BEEF-vdW gives a Pd-for-Ag substitution in Sr-Ag compound Sr4Ag in R-3m (1 in every 7 substituted) a near-Fermi-level density of states (DOS, window half-width ≈ 0.4 eV) of 0.971 states/eV per atom.